Relaxed structures from a DFT study of interstitial O at the P core of the 30° Shockley partial in InP (F-43m)

They can include metastable forms and reference structures, such as a clean host or a free molecule. Learned potentials proposed many of the starting structures, and made any amorphous part.

The defect in the dipole's cell (In288OP288), relaxed in r2SCAN:
577
Lattice="22.3452 -20.4671 0.9988 21.172 20.4671 -0.9253 0 0 16.707" pbc="T T T"
P 13.002 9.784 -0.41
In 27.553 7.218 -0.254
P 27.516 9.775 -0.251
In 15.431 10.63 -0.277
In 29.91 10.644 -0.334
P 17.902 6.388 -0.233
P 25.146 6.373 -0.196
In 20.32 7.226 -0.194
P 20.287 9.782 -0.207
In 22.7 10.626 -0.2
P 15.463 13.191 -0.248
P 22.694 13.181 -0.156
In 17.887 14.042 -0.168
In 25.099 14.029 -0.188
In 25.223 3.818 -0.138
P 17.957 16.599 -0.072
P 25.11 16.582 -0.095
In 15.858 0.426 0.026
In 20.379 17.47 -0.045
P 13.508 -0.5 0.078
In 27.999 -2.981 0.23
In 13.561 -3.055 0.276
P 32.974 -3.742 0.366
In 11.182 -6.573 0.503
In 32.948 -6.322 0.481
P 11.238 -4.058 0.538
P 8.739 -7.281 0.634
In 6.323 -3.017 0.777
In 35.413 -2.927 0.851
P 6.282 -0.462 1.01
In 3.974 0.477 1.045
P 42.948 -0.439 1.114
In 40.556 0.425 1.174
P 35.615 -0.396 1.283
P 4.392 3.005 1.255
In 6.854 3.827 1.306
P 6.92 6.384 1.419
In 35.925 3.886 1.522
P 35.969 6.438 1.562
In 9.366 7.188 1.59
P 11.884 2.907 1.696
P 33.52 3.128 1.691
P 14.24 6.374 1.75
In 31.147 7.286 1.706
P 31.132 9.832 1.737
In 11.792 10.671 1.658
P 9.878 -0.669 1.77
In 14.297 3.817 1.823
P 28.764 6.385 1.829
In 16.665 7.224 1.842
P 16.651 9.782 1.82
In 26.311 10.62 1.845
P 19.189 2.975 1.946
In 28.829 3.824 1.888
P 21.528 6.375 1.902
In 23.939 7.22 1.893
P 23.903 9.775 1.886
In 19.072 10.629 1.88
P 19.087 13.187 1.923
P 26.299 13.174 1.886
In 21.501 14.041 1.942
P 31.264 -0.455 1.976
P 26.43 2.968 1.954
In 21.602 3.821 1.963
P 21.552 16.598 2.041
In 23.959 17.467 2.02
P 24.179 -0.444 2.101
In 12.191 0.393 2.064
In 19.352 0.427 2.121
In 26.579 0.414 2.066
P 16.951 -0.429 2.171
P 19.524 -17.483 2.302
In 21.929 -16.618 2.256
P 22.005 -14.06 2.338
In 24.42 -13.21 2.342
In 21.998 -6.394 2.335
P 21.932 -3.839 2.255
In 17.108 -2.983 2.291
In 24.345 -2.994 2.264
In 33.506 0.662 2.333
In 17.2 -13.194 2.4
P 24.446 -10.652 2.37
P 17.204 -10.64 2.428
In 19.611 -9.794 2.375
In 26.867 -9.81 2.413
P 26.858 -7.25 2.38
P 19.586 -7.238 2.354
In 14.755 -6.406 2.447
P 14.714 -3.848 2.401
P 29.233 -3.841 2.351
In 31.652 -2.952 2.391
In 29.28 -6.398 2.455
In 9.948 -3.137 2.531
P 31.729 -10.698 2.552
In 12.378 -9.826 2.575
P 12.362 -7.277 2.624
P 34.161 -7.22 2.597
In 7.527 -6.452 2.734
In 36.595 -6.399 2.828
P 7.542 -3.905 2.807
P 36.654 -3.841 2.922
In 7.774 0.43 2.897
In 39.099 -3.009 3.024
P 39.363 -0.46 3.246
P 2.918 -0.442 3.152
In 0.542 0.439 3.189
In 36.973 0.373 3.354
P 8.115 2.936 3.391
P 37.095 2.958 3.575
In 10.581 3.718 3.724
P 10.582 6.303 3.713
In 34.775 7.266 3.669
In 32.38 3.986 3.807
P 32.345 6.515 3.799
In 12.998 7.208 3.822
P 13.004 9.782 3.765
In 29.927 10.652 3.84
P 17.886 6.372 3.943
In 27.558 7.233 3.919
P 27.525 9.789 3.924
In 15.429 10.634 3.898
P 15.452 13.197 3.928
P 15.523 2.967 3.951
P 30.037 2.966 3.963
In 17.952 3.815 4.015
In 25.222 3.82 4.034
P 25.154 6.377 3.978
In 20.307 7.22 3.983
P 20.285 9.777 3.969
In 22.699 10.629 3.977
P 22.711 13.189 4.019
In 17.877 14.039 4.013
In 25.119 14.047 3.988
In 30.124 0.386 4.104
P 22.82 2.968 4.057
P 17.936 16.596 4.119
P 25.178 16.609 4.077
In 20.354 17.462 4.14
P 27.734 -0.454 4.191
P 20.587 -0.44 4.193
In 15.643 0.421 4.209
In 22.981 0.417 4.18
P 23.118 -17.472 4.345
In 25.54 -16.608 4.35
In 20.725 -2.991 4.338
P 13.2 -0.439 4.305
In 18.313 -16.629 4.4
P 25.626 -14.053 4.437
In 20.796 -13.21 4.432
P 23.21 -7.245 4.431
In 18.382 -6.397 4.445
P 18.323 -3.842 4.371
P 25.567 -3.849 4.371
In 27.985 -2.996 4.414
P 18.388 -14.066 4.476
In 28.053 -13.211 4.499
P 20.814 -10.65 4.462
P 28.091 -10.649 4.513
In 16.003 -9.802 4.527
In 23.228 -9.802 4.455
P 15.979 -7.25 4.517
In 25.63 -6.405 4.457
P 32.988 -3.731 4.54
In 13.473 -2.985 4.464
P 13.605 -10.659 4.63
In 30.521 -9.803 4.619
P 30.533 -7.228 4.562
In 11.117 -6.376 4.689
In 32.951 -6.314 4.655
P 11.065 -3.789 4.723
P 8.733 -7.263 4.812
In 6.42 -3.007 4.934
In 35.453 -2.97 5.022
P 6.69 -0.446 5.063
In 33.591 0.654 5.132
In 4.259 0.432 5.168
P 42.857 -0.446 5.32
In 40.473 0.429 5.385
P 4.434 2.986 5.421
P 35.835 -0.472 5.487
In 6.873 3.823 5.475
P 6.93 6.383 5.586
In 35.95 3.894 5.681
P 35.978 6.443 5.746
In 9.364 7.206 5.771
In 11.795 10.673 5.832
P 11.837 2.885 5.899
P 33.563 3.105 5.865
P 14.23 6.359 5.934
In 31.141 7.296 5.906
P 31.13 9.839 5.921
In 14.272 3.795 6.014
In 28.818 3.83 6.029
P 28.759 6.39 6.002
In 16.658 7.215 6.019
P 16.649 9.776 5.993
In 26.311 10.619 6.02
P 19.195 2.975 6.113
P 26.422 2.968 6.126
In 21.607 3.82 6.136
P 21.529 6.375 6.074
In 23.941 7.219 6.065
P 23.904 9.775 6.061
In 19.071 10.625 6.055
P 19.093 13.183 6.094
P 26.298 13.173 6.067
In 21.507 14.042 6.113
P 16.968 -0.438 6.248
P 31.468 -0.382 6.18
In 19.364 0.425 6.249
P 21.569 16.6 6.204
In 23.977 17.476 6.176
P 24.156 -0.449 6.289
In 26.545 0.414 6.265
In 21.915 -16.613 6.438
P 21.931 -3.842 6.439
In 17.104 -2.989 6.443
In 24.343 -2.998 6.445
P 19.506 -17.48 6.482
P 21.998 -14.056 6.517
In 24.413 -13.199 6.523
P 24.447 -10.642 6.547
P 19.586 -7.239 6.537
In 21.997 -6.397 6.516
P 14.712 -3.859 6.521
P 29.259 -3.818 6.524
In 12.094 0.395 6.512
In 17.207 -13.191 6.577
P 17.206 -10.637 6.612
In 19.613 -9.795 6.556
In 26.87 -9.799 6.593
P 26.867 -7.238 6.557
In 14.761 -6.414 6.601
In 29.291 -6.38 6.629
In 31.68 -2.907 6.567
P 31.729 -10.687 6.727
In 12.378 -9.83 6.712
P 12.365 -7.282 6.714
P 34.159 -7.219 6.772
In 7.526 -6.454 6.92
In 9.922 -3.105 6.939
In 36.593 -6.403 7.017
P 7.524 -3.907 7.022
P 36.641 -3.846 7.129
In 39.078 -2.995 7.213
P 2.989 -0.428 7.222
In 0.595 0.438 7.298
In 7.668 0.448 7.269
P 39.296 -0.443 7.472
In 36.907 0.454 7.61
P 8.086 2.968 7.587
P 9.928 -0.626 7.744
P 37.095 3.008 7.766
In 34.762 7.279 7.846
In 10.56 3.751 7.914
P 10.576 6.328 7.893
P 13.007 9.792 7.941
In 32.365 3.904 7.956
P 32.353 6.458 7.966
In 12.998 7.22 7.999
In 29.91 10.643 8.021
P 15.564 2.979 8.121
P 29.999 3.001 8.129
P 17.9 6.39 8.119
In 27.553 7.219 8.099
P 20.288 9.784 8.146
P 27.516 9.776 8.101
In 15.436 10.632 8.075
P 15.466 13.193 8.104
In 30.178 0.453 8.209
P 22.82 2.967 8.234
In 17.978 3.838 8.184
In 25.226 3.819 8.213
P 25.148 6.374 8.156
In 20.319 7.229 8.157
In 22.701 10.629 8.153
P 22.701 13.185 8.197
In 17.889 14.042 8.184
In 25.107 14.036 8.166
P 27.786 -0.437 8.339
P 17.961 16.599 8.282
P 25.131 16.591 8.256
In 20.383 17.468 8.308
P 13.529 -0.486 8.43
P 20.551 -0.435 8.366
In 15.865 0.445 8.352
In 22.953 0.414 8.362
P 23.133 -17.473 8.51
In 25.556 -16.612 8.51
P 18.302 -3.836 8.543
P 25.58 -3.84 8.547
In 20.709 -2.986 8.512
In 18.324 -16.618 8.587
P 25.631 -14.055 8.603
In 20.799 -13.204 8.614
P 20.82 -10.646 8.64
In 23.233 -9.798 8.635
P 23.218 -7.241 8.608
In 18.368 -6.393 8.622
In 25.637 -6.396 8.634
In 13.55 -3.039 8.632
In 27.999 -2.981 8.584
P 18.392 -14.058 8.656
In 28.059 -13.22 8.67
P 28.092 -10.655 8.689
In 15.988 -9.799 8.704
P 15.961 -7.242 8.694
P 30.529 -7.227 8.739
P 32.973 -3.74 8.719
P 13.577 -10.63 8.809
In 30.517 -9.799 8.795
In 11.178 -6.567 8.85
In 32.948 -6.319 8.832
P 11.229 -4.049 8.868
P 8.739 -7.281 8.988
In 6.347 -3.004 9.119
In 35.412 -2.926 9.204
P 6.394 -0.441 9.273
In 4.058 0.472 9.371
P 42.946 -0.441 9.468
In 40.555 0.426 9.528
P 35.613 -0.395 9.639
P 4.41 3.007 9.61
In 6.865 3.836 9.672
P 6.924 6.392 9.776
In 35.924 3.886 9.876
P 35.97 6.438 9.917
P 9.983 -0.625 9.991
P 11.91 2.941 10.032
P 33.519 3.128 10.045
In 9.361 7.218 9.956
In 11.796 10.681 10.009
P 14.254 6.393 10.105
In 31.147 7.29 10.061
P 31.131 9.837 10.094
In 14.325 3.838 10.178
In 28.829 3.826 10.241
P 28.765 6.388 10.183
In 16.68 7.236 10.198
In 23.945 7.227 10.245
P 16.659 9.792 10.174
P 23.91 9.783 10.238
In 19.079 10.636 10.234
In 26.317 10.631 10.197
P 26.31 13.187 10.239
P 31.261 -0.454 10.331
P 19.203 2.98 10.288
P 26.43 2.969 10.307
In 21.613 3.827 10.311
P 21.534 6.381 10.251
P 19.093 13.193 10.276
In 21.507 14.045 10.295
In 12.261 0.433 10.418
In 26.578 0.415 10.42
P 21.564 16.602 10.393
In 23.975 17.467 10.37
P 16.99 -0.431 10.481
P 24.178 -0.442 10.454
In 19.381 0.431 10.459
In 21.931 -16.617 10.611
P 21.932 -3.837 10.607
In 17.115 -2.985 10.636
In 24.346 -2.993 10.617
P 19.525 -17.482 10.657
P 22.005 -14.059 10.693
In 24.421 -13.209 10.698
P 24.446 -10.65 10.725
In 19.612 -9.794 10.729
P 19.587 -7.238 10.707
P 26.858 -7.249 10.735
In 21.998 -6.392 10.688
P 14.722 -3.856 10.74
P 29.233 -3.841 10.706
In 31.652 -2.951 10.745
In 33.503 0.662 10.688
In 17.2 -13.194 10.754
P 17.204 -10.64 10.78
In 26.868 -9.808 10.77
In 14.759 -6.412 10.794
In 29.28 -6.398 10.81
In 9.969 -3.087 10.849
P 31.728 -10.677 10.906
In 12.376 -9.817 10.928
P 34.163 -7.213 10.948
P 12.36 -7.265 10.974
In 7.538 -6.428 11.085
In 36.597 -6.395 11.179
P 7.567 -3.875 11.157
In 7.83 0.443 11.197
P 36.655 -3.837 11.274
In 39.101 -3.007 11.375
P 2.952 -0.44 11.465
In 0.568 0.439 11.524
P 39.363 -0.459 11.598
In 36.974 0.374 11.708
P 8.157 2.942 11.743
P 37.095 2.958 11.928
In 34.774 7.269 12.022
In 10.625 3.758 12.059
P 10.591 6.335 12.063
P 13.01 9.803 12.117
In 32.379 3.987 12.161
P 32.345 6.516 12.152
In 13.01 7.233 12.171
In 29.929 10.668 12.194
P 15.565 2.988 12.298
P 30.036 2.967 12.317
P 17.904 6.388 12.297
P 25.157 6.382 12.331
In 20.323 7.231 12.335
In 27.561 7.24 12.272
P 20.295 9.788 12.323
P 27.529 9.797 12.277
In 15.436 10.647 12.25
In 22.708 10.637 12.33
P 15.456 13.208 12.281
In 25.126 14.053 12.343
P 22.822 2.972 12.411
In 17.986 3.832 12.362
In 25.224 3.824 12.388
P 22.718 13.196 12.373
In 17.881 14.046 12.365
P 25.189 16.614 12.433
P 27.731 -0.453 12.547
P 20.588 -0.435 12.548
In 15.748 0.44 12.524
In 22.982 0.42 12.534
In 30.121 0.387 12.459
P 17.94 16.602 12.471
In 20.36 17.465 12.488
P 13.336 -0.455 12.574
P 23.126 -17.472 12.696
In 25.547 -16.609 12.701
P 18.326 -3.84 12.721
P 25.565 -3.847 12.726
In 20.727 -2.987 12.69
In 18.313 -16.628 12.754
P 18.388 -14.065 12.83
P 25.63 -14.053 12.79
In 20.795 -13.208 12.786
P 20.813 -10.648 12.816
In 23.228 -9.8 12.809
P 23.209 -7.243 12.785
In 18.382 -6.395 12.798
In 25.629 -6.403 12.812
In 13.5 -3.008 12.814
In 27.984 -2.995 12.769
In 28.057 -13.213 12.859
P 28.093 -10.65 12.87
In 16.004 -9.803 12.88
P 15.98 -7.251 12.867
P 30.534 -7.225 12.918
P 32.988 -3.729 12.894
P 13.603 -10.654 12.982
In 30.521 -9.799 12.98
In 11.119 -6.35 13.037
In 32.953 -6.313 13.01
P 11.073 -3.75 13.06
P 8.736 -7.243 13.168
In 6.43 -2.995 13.289
In 35.454 -2.969 13.375
P 6.693 -0.436 13.375
In 4.255 0.432 13.497
In 33.591 0.654 13.486
P 42.871 -0.442 13.655
In 40.483 0.429 13.732
P 35.836 -0.472 13.84
P 4.44 2.984 13.771
In 6.886 3.806 13.827
P 6.939 6.37 13.94
In 35.95 3.895 14.034
P 35.978 6.444 14.098
In 9.373 7.195 14.141
P 11.955 3.024 14.207
P 33.564 3.105 14.218
In 11.794 10.674 14.189
P 14.267 6.436 14.287
In 31.141 7.299 14.258
P 16.664 9.807 14.347
P 31.129 9.844 14.273
In 28.817 3.832 14.383
In 14.363 3.897 14.357
P 21.534 6.379 14.429
P 28.759 6.392 14.355
In 23.945 7.223 14.42
In 16.694 7.256 14.374
P 23.908 9.78 14.415
In 19.085 10.642 14.409
In 26.316 10.625 14.375
P 19.098 13.197 14.448
P 26.304 13.181 14.423
P 31.468 -0.383 14.533
P 19.2 2.979 14.471
P 26.421 2.97 14.481
In 21.612 3.824 14.492
In 21.511 14.049 14.466
In 23.976 17.48 14.527
P 16.977 -0.432 14.617
P 24.151 -0.446 14.648
In 19.372 0.429 14.612
In 26.541 0.415 14.621
P 21.568 16.606 14.557
In 12.481 0.587 14.712
P 19.508 -17.48 14.833
In 21.917 -16.615 14.788
P 21.928 -3.839 14.794
In 17.116 -2.984 14.796
In 24.341 -2.996 14.8
P 21.999 -14.057 14.869
In 17.207 -13.19 14.931
In 24.414 -13.199 14.874
P 24.447 -10.641 14.9
In 19.612 -9.793 14.91
In 26.87 -9.799 14.948
P 19.584 -7.237 14.892
P 26.867 -7.238 14.911
In 21.996 -6.394 14.87
P 14.727 -3.867 14.876
P 29.26 -3.818 14.879
In 31.681 -2.907 14.921
P 17.205 -10.635 14.966
In 14.765 -6.423 14.955
In 29.292 -6.38 14.986
P 31.731 -10.694 15.084
In 12.376 -9.823 15.062
P 12.362 -7.272 15.063
P 34.16 -7.219 15.127
In 7.529 -6.431 15.279
In 9.961 -3.104 15.305
In 36.593 -6.401 15.371
P 7.54 -3.88 15.386
P 36.643 -3.845 15.482
In 39.08 -2.994 15.565
P 2.986 -0.425 15.564
In 0.592 0.436 15.643
O 10.573 0.438 15.583
In 7.456 0.431 15.675
P 39.303 -0.442 15.821
P 8.07 2.923 15.941
In 36.913 0.454 15.962
P 37.096 3.008 16.118
P 9.664 -0.667 16.232
In 10.569 3.645 16.246
P 10.574 6.265 16.244
In 34.762 7.281 16.198
In 32.365 3.904 16.308
P 32.353 6.459 16.318
In 12.979 7.208 16.356
P 15.563 2.971 16.477
P 30 3.001 16.482
In 17.975 3.834 16.544
In 30.178 0.453 16.563
P 22.817 2.967 16.593
P 20.541 -0.433 16.736
P 27.786 -0.436 16.692
In 22.945 0.414 16.723
P 23.131 -17.475 16.861
In 18.326 -16.618 16.939
In 25.554 -16.613 16.858
P 18.3 -3.832 16.903
P 25.579 -3.84 16.9
In 20.707 -2.985 16.87
P 18.393 -14.058 17.009
P 25.631 -14.056 16.954
In 20.799 -13.205 16.966
In 28.062 -13.226 17.019
P 28.093 -10.66 17.041
P 20.82 -10.647 16.993
In 23.233 -9.798 16.988
P 23.217 -7.241 16.961
In 18.366 -6.39 16.977
In 25.636 -6.396 16.987
In 15.987 -9.797 17.06
P 15.959 -7.239 17.054
P 30.53 -7.232 17.094
P 13.576 -10.629 17.158
In 30.52 -9.806 17.152
